Within a test of r2SCAN's magnetic order (no splitting calculated), Nd2CuTiO6 (P21/c) is found to have an average altermagnetic spin splitting (HSE06) of 0.000 eV.

Within a test of r2SCAN+U's magnetic order (no splitting calculated), Er8Mn3Mo5O28 (C2) is found to have an average altermagnetic spin splitting (HSE06) of 0.000 eV.

Within a test of r2SCAN's magnetic order (no splitting calculated), SrCoN (Cmcm) (remark: not an altermagnet) is found to have an average altermagnetic spin splitting (HSE06) of 0.000 eV.

Within HSE06, Sr2Pb2MnFeTaWO12 (Cc) is found to have an average altermagnetic spin splitting (HSE06) of 0.103 eV.

Within a study of an altermagnet's splitting in HSE06 (with r2SCAN's k-mesh correction), Sr2AlGeRu2O10 (P2/c) (remark: from a coarse k-mesh) is found to have an average altermagnetic spin splitting (HSE06) of 0.018 eV.

Fe2O(PO4) (I41md) was studied in a study of an altermagnet's splitting in HSE06 (with r2SCAN+U's k-mesh correction) (remark: from a coarse k-mesh), where its average altermagnetic spin splitting (HSE06) equals 0.296 eV.

CsKCu4F12 (I-4m2) was studied in HSE06, where its average altermagnetic spin splitting (HSE06) equals 0.331 eV.

Within HSE06, MnTiO(PO4) (C2/c) is found to have an average altermagnetic spin splitting (HSE06) of 0.012 eV.